Relaxed structures from a DFT study of an ordered monolayer of the amine C6H7N (R-NH2 → RNH2*, R = phenyl) on bare Au(111)

They can include metastable forms, forms that only their symmetry keeps from distorting, and reference structures, such as a clean host or a free molecule. Many lattices were held, and may come from another functional. Learned potentials proposed many of the starting structures, and made any amorphous part.

A slab (24 Au, 12 C, 14 H and 2 N atoms), relaxed in rev-vdW-DF2 with the first 12 atoms held:
52
Lattice="-4.3491 7.5328 0 -4.3491 -2.5109 0 0 0 30" pbc="T T F"
Au -4.349 -0.837 1
Au -1.45 -0.837 1
Au -5.799 1.674 1
Au -2.899 1.674 1
Au -7.248 4.185 1
Au -4.349 4.185 1
Au -2.899 -1.674 3.367
Au -4.349 0.837 3.367
Au -1.45 0.837 3.367
Au -5.799 3.348 3.367
Au -2.899 3.348 3.367
Au -4.349 5.859 3.367
Au -7.243 2.512 5.748
Au -5.795 5.023 5.748
Au -4.348 -2.509 5.751
Au -2.906 0 5.754
Au -4.346 2.508 5.752
Au -1.452 2.504 5.755
Au -4.354 -0.844 8.185
Au -1.456 -0.835 8.154
Au -5.795 1.663 8.158
Au -2.904 1.669 8.187
Au -7.243 4.187 8.159
Au -4.34 4.185 8.156
H -5.583 2.923 10.513
H -4.74 6.466 10.558
H -2.724 -0.936 11.101
H -2.277 3.364 11.125
N -5.653 3.299 11.46
N -4.479 6.218 11.515
H -5.034 4.098 11.636
H -7.842 3.899 11.713
C -2.431 -0.911 12.158
C -2.139 3.653 12.174
C -5.938 2.408 12.474
C -5.42 6.479 12.5
H -4.44 -0.626 12.87
H -2.913 1.803 12.95
C -3.391 -0.737 13.149
C -2.495 2.781 13.196
C -5.764 2.774 13.826
C -5.051 6.515 13.859
H -5.349 3.756 14.066
H -3.998 6.399 14.131
C -3.021 -0.694 14.5
C -2.313 3.144 14.537
C -1.673 -0.834 14.842
C -6.12 1.886 14.839
H -3.785 -0.557 15.268
H -2.597 2.45 15.331
H -5.972 2.182 15.881
H -5.717 6.733 15.891

A slab (24 Au, 12 C, 14 H and 2 N atoms), relaxed in rev-vdW-DF2 with the first 12 atoms held:
52
Lattice="5.7987 5.0219 0 -2.8994 5.0219 0 0 0 30" pbc="T T F"
Au 0 1.674 1
Au -1.45 4.185 1
Au 1.45 4.185 1
Au 4.349 4.185 1
Au 0 6.696 1
Au 2.899 6.696 1
Au 0 3.348 3.367
Au 2.899 3.348 3.367
Au -1.45 5.859 3.367
Au 1.45 5.859 3.367
Au 4.349 5.859 3.367
Au 2.899 8.37 3.367
Au -0.062 5.02 5.749
Au 2.84 5.024 5.75
Au 5.739 5.02 5.744
Au 1.389 2.511 5.751
Au 1.389 7.531 5.751
Au 4.287 7.532 5.751
Au -0.095 1.67 8.163
Au -1.539 4.189 8.172
Au 1.368 4.204 8.161
Au 4.263 4.189 8.169
Au -0.095 6.702 8.17
Au 2.81 6.708 8.188
H 0.223 3.291 10.394
H 1.025 8.052 10.664
H 3.456 5.431 10.936
H -1.54 4.821 11.079
N 0.642 3.308 11.323
H 1.577 2.9 11.43
N 0.798 7.894 11.651
C 3.628 5.278 12.009
H 1.172 7.01 11.998
C -1.084 4.828 12.077
C 0.091 4.074 12.31
C 3.833 3.973 12.498
H 3.502 7.376 12.486
H 0.345 1.124 12.904
C 3.64 6.365 12.88
C -1.648 5.575 13.101
C 0.669 4.102 13.602
H 1.568 3.517 13.796
C 4.07 3.793 13.873
C 3.852 6.182 14.252
H 1.335 7.805 14.259
C -1.066 5.606 14.374
C 0.098 4.865 14.611
C 4.073 4.89 14.735
H 3.87 7.044 14.923
H -1.526 6.196 15.171
H 0.567 4.876 15.599
H 4.261 4.729 15.8

A slab (24 Au, 12 C, 14 H and 2 N atoms), relaxed in rev-vdW-DF2 with the first 12 atoms held:
52
Lattice="5.7987 5.0219 0 -2.8994 5.0219 0 0 0 30" pbc="T T F"
Au 0 1.674 1
Au -1.45 4.185 1
Au 1.45 4.185 1
Au 4.349 4.185 1
Au 0 6.696 1
Au 2.899 6.696 1
Au 0 3.348 3.367
Au 2.899 3.348 3.367
Au -1.45 5.859 3.367
Au 1.45 5.859 3.367
Au 4.349 5.859 3.367
Au 2.899 8.37 3.367
Au 1.38 2.51 5.738
Au -0.061 5.027 5.726
Au 4.292 7.54 5.741
Au 2.844 5.007 5.758
Au 5.721 5.019 5.782
Au 1.385 7.547 5.75
Au -0.101 6.706 8.122
Au 2.814 6.697 8.096
Au -0.078 1.701 8.192
Au -1.521 4.199 8.166
Au 1.345 4.198 8.165
Au 4.276 4.21 8.237
H 3.283 7.433 10.44
H 0.619 8.037 10.636
N 4.014 3.919 10.726
H 0.092 5.38 10.92
H 3.338 4.644 10.983
H -1.282 6.314 11.095
N -0.289 6.238 11.322
C 3.274 8.007 11.375
C 2.198 8.86 11.647
H -0.64 2.206 12.04
C -1.469 2.877 12.277
H 1.811 5.24 12.629
C 0.05 6.493 12.657
C 5.101 4.586 12.832
H 1.288 2.811 12.992
H 4.254 5.237 13.062
C 1.207 5.934 13.222
C 2.184 2.36 13.428
C -1.476 3.603 13.471
C -2.544 4.462 13.739
H -0.653 3.515 14.183
C 1.58 6.248 14.527
C 2.554 2.658 14.738
H -2.561 5.039 14.667
H 2.489 5.809 14.944
H 1.937 3.344 15.324
C 0.804 7.117 15.299
H 1.097 7.358 16.322

A slab (28 Au, 12 C, 14 H and 2 N atoms), relaxed in rev-vdW-DF2 with the first 14 atoms held:
56
Lattice="-2.8994 10.0437 0 -4.3491 -2.5109 0 0 0 30" pbc="T T F"
Au -4.349 -0.837 1
Au -1.45 -0.837 1
Au -2.899 1.674 1
Au -4.349 4.185 1
Au -1.45 4.185 1
Au -5.799 6.696 1
Au -2.899 6.696 1
Au -2.899 -1.674 3.367
Au -4.349 0.837 3.367
Au -1.45 0.837 3.367
Au -5.799 3.348 3.367
Au -2.899 3.348 3.367
Au -4.349 5.859 3.367
Au -2.899 8.37 3.367
Au -2.885 0.008 5.732
Au -4.344 2.515 5.74
Au -1.445 2.515 5.734
Au -2.884 5.027 5.738
Au -5.784 5.046 5.776
Au -7.215 7.524 5.764
Au -4.346 7.531 5.777
Au -4.351 -0.802 8.131
Au -1.444 -0.802 8.149
Au -2.886 1.687 8.183
Au -4.305 4.18 8.157
Au -1.427 4.203 8.192
Au -2.87 6.683 8.153
Au -5.797 6.713 8.251
H -3.677 0.023 10.521
H -4.539 6.729 10.7
N -5.559 6.832 10.674
H -1.712 2.489 10.81
H -4.946 4.245 10.856
H -5.815 7.806 10.919
N -3.488 -0.332 11.466
C -5.786 4.542 11.495
C -6.212 5.878 11.492
H -2.603 0.053 11.803
C -1.524 2.472 11.89
H -1.735 5.078 12.301
C -2.072 6.117 12.309
C -2.944 8.769 12.303
H -3.26 9.815 12.319
C -4.554 -0.166 12.362
H -3.6 2.724 12.404
C -2.584 2.61 12.788
C -3.14 6.496 13.129
C -3.57 7.825 13.12
C -4.331 -0.181 13.75
H -3.635 5.756 13.763
H -4.403 8.133 13.758
H -3.31 -0.277 14.129
C -2.357 2.612 14.166
C -1.049 2.463 14.637
H -3.191 2.719 14.862
H -0.852 2.459 15.712

A slab (28 Au, 12 C, 14 H and 2 N atoms), relaxed in rev-vdW-DF2 with the first 14 atoms held:
56
Lattice="-2.8994 10.0437 0 -4.3491 -2.5109 0 0 0 30" pbc="T T F"
Au -4.349 -0.837 1
Au -1.45 -0.837 1
Au -2.899 1.674 1
Au -4.349 4.185 1
Au -1.45 4.185 1
Au -5.799 6.696 1
Au -2.899 6.696 1
Au -2.899 -1.674 3.367
Au -4.349 0.837 3.367
Au -1.45 0.837 3.367
Au -5.799 3.348 3.367
Au -2.899 3.348 3.367
Au -4.349 5.859 3.367
Au -2.899 8.37 3.367
Au -4.334 2.509 5.739
Au -1.431 2.514 5.738
Au -5.772 5.027 5.729
Au -2.881 5.022 5.735
Au -2.867 -0.009 5.77
Au -4.335 7.556 5.763
Au -2.898 10.038 5.788
Au -2.837 6.694 8.129
Au -4.327 -0.801 8.154
Au -2.882 1.712 8.155
Au -4.303 4.204 8.18
Au -1.412 4.198 8.186
Au -5.754 6.687 8.154
Au -4.303 9.218 8.256
H -3.566 5.866 10.521
H -2.661 -0.841 10.712
H -5.523 3.419 10.74
N -4.542 9.09 10.681
H -2.209 1.643 10.842
H -4.294 8.114 10.926
C -0.975 -0.007 11.498
C -1.379 1.336 11.49
N -3.726 6.211 11.476
C -5.68 3.402 11.825
H -4.603 5.825 11.833
C -0.733 2.267 12.302
H -3.589 3.147 12.267
H -1.052 3.312 12.285
C -2.635 6.023 12.338
H -2.507 8.593 12.34
C -2.805 9.644 12.315
C -4.594 3.243 12.687
C -3.615 -1.972 13.129
C -4.024 -0.636 13.129
C -2.818 5.994 13.731
H -3.517 0.1 13.758
H -5.688 7.755 13.771
C -4.781 3.195 14.07
H -3.828 6.076 14.142
C -1.726 5.832 14.583
H -3.926 3.069 14.737
H -1.892 5.799 15.663

A slab (28 Au, 12 C, 14 H and 2 N atoms), relaxed in rev-vdW-DF2 with the first 14 atoms held:
56
Lattice="-7.2484 2.5109 0 -5.7987 -5.0219 0 0 0 30" pbc="T T F"
Au -8.698 -3.348 1
Au -5.799 -3.348 1
Au -10.148 -0.837 1
Au -7.248 -0.837 1
Au -4.349 -0.837 1
Au -1.45 -0.837 1
Au -5.799 1.674 1
Au -7.248 -4.185 3.367
Au -11.598 -1.674 3.367
Au -8.698 -1.674 3.367
Au -5.799 -1.674 3.367
Au -2.899 -1.674 3.367
Au -7.248 0.837 3.367
Au -4.349 0.837 3.367
Au -10.128 -2.545 5.748
Au -7.229 -2.545 5.747
Au -4.33 -2.54 5.747
Au -8.675 -0.033 5.743
Au -5.779 -0.034 5.748
Au -2.884 -0.03 5.743
Au -7.226 2.481 5.747
Au -8.668 -3.392 8.196
Au -5.766 -3.391 8.192
Au -10.113 -0.878 8.166
Au -7.215 -0.889 8.185
Au -4.319 -0.878 8.199
Au -1.426 -0.877 8.162
Au -5.77 1.624 8.183
H -6.985 -4.383 10.644
H -7.942 0.786 10.645
H -4.333 -2.054 10.726
H -10.845 -1.849 10.661
C -10.396 -1.679 11.646
C -7.502 0.929 11.638
N -6.832 -4.315 11.652
H -9.427 -3.593 11.693
N -4.22 -2.023 11.742
H -6.747 -1.07 11.737
H -6.65 -3.37 11.984
H -4.182 -1.076 12.117
C -9.616 -2.664 12.238
C -10.644 -0.463 12.316
C -6.833 -0.115 12.26
C -7.622 2.182 12.275
C -9.085 -2.476 13.518
C -6.291 0.047 13.541
C -10.101 -0.273 13.603
C -7.093 2.337 13.574
H -8.482 -3.258 13.986
H -5.78 -0.783 14.035
H -5.727 -4.228 14.076
H -3.022 -1.837 14.125
C -9.339 -1.276 14.194
C -6.439 1.278 14.193
H -8.919 -1.11 15.189
H -6.021 1.419 15.193

A slab (16 Au, 6 C, 7 H and 1 N atoms), relaxed in rev-vdW-DF2 with the first 8 atoms held:
30
Lattice="-2.8994 5.0219 0 -4.3491 -2.5109 0 0 0 30" pbc="T T F"
Au -4.349 -0.837 1
Au -1.45 -0.837 1
Au -5.799 1.674 1
Au -2.899 1.674 1
Au -2.899 -1.674 3.367
Au -4.349 0.837 3.367
Au -1.45 0.837 3.367
Au -2.899 3.348 3.367
Au -0.009 -0.003 5.728
Au -4.353 2.5 5.748
Au -2.917 0.002 5.75
Au -1.47 2.497 5.765
Au -5.818 1.676 8.135
Au -4.359 4.177 8.136
Au -4.352 -0.857 8.163
Au -2.892 1.658 8.189
H -4.243 2.054 10.585
N -3.301 1.69 10.75
H -3.245 4.349 10.843
H -3.357 0.699 10.99
C -2.528 2.463 11.631
C -2.593 3.867 11.58
H -3.331 -1.808 12.398
C -6.169 2.123 12.453
H -1.607 0.762 12.599
C -1.66 1.854 12.55
C -5.244 0.121 13.421
C -5.321 1.516 13.384
H -4.591 -0.372 14.146
H -4.716 2.122 14.061

A slab (16 Au, 6 C, 7 H and 1 N atoms), relaxed in rev-vdW-DF2 with the first 8 atoms held:
30
Lattice="5.7987 0 0 2.8994 5.0219 0 0 0 30" pbc="T T F"
Au 2.899 1.674 1
Au 5.799 1.674 1
Au 4.349 4.185 1
Au 7.248 4.185 1
Au 1.45 0.837 3.367
Au 4.349 0.837 3.367
Au 2.899 3.348 3.367
Au 5.799 3.348 3.367
Au 2.894 0 5.729
Au 5.796 0.008 5.735
Au 4.349 2.511 5.735
Au 7.241 2.514 5.735
Au 2.884 1.674 8.159
Au 5.771 1.678 8.16
Au 4.336 4.187 8.16
Au 7.234 4.189 8.167
H 0.552 0.614 10.711
N 6.075 1.596 10.664
H 6.891 2.211 10.698
H 5.394 4.076 11.31
C 5.008 1.962 11.496
C 4.754 3.315 11.764
H 7.247 4.956 11.822
C 4.157 0.987 12.037
C 3.695 3.672 12.597
H 3.516 4.725 12.826
C 3.105 1.357 12.874
C 2.86 2.702 13.159
H 2.486 0.582 13.328
H 2.04 2.992 13.821

A slab (16 Au, 6 C, 7 H and 1 N atoms), relaxed in rev-vdW-DF2 with the first 8 atoms held:
30
Lattice="-2.8994 5.0219 0 -4.3491 -2.5109 0 0 0 30" pbc="T T F"
Au -4.349 -0.837 1
Au -1.45 -0.837 1
Au -5.799 1.674 1
Au -2.899 1.674 1
Au -2.899 -1.674 3.367
Au -4.349 0.837 3.367
Au -1.45 0.837 3.367
Au -2.899 3.348 3.367
Au -4.358 2.508 5.729
Au -2.919 -0.004 5.765
Au -0.011 0.004 5.75
Au -1.458 2.501 5.752
Au -4.358 4.172 8.14
Au -4.358 -0.811 8.177
Au -5.808 1.68 8.15
Au -2.918 1.693 8.167
H -4.301 -2.233 10.551
N -4.532 -1.249 10.703
H -1.194 1.37 10.812
H -4.933 3.147 11.381
C -3.764 -0.609 11.684
C -2.455 -1.042 11.954
H -5.307 0.818 12.183
C -4.286 0.484 12.392
C -1.703 -0.409 12.944
H -3.585 4.267 13.15
C -3.525 1.108 13.379
C -2.231 0.664 13.667
H -3.957 1.941 13.939
H -1.637 1.151 14.443
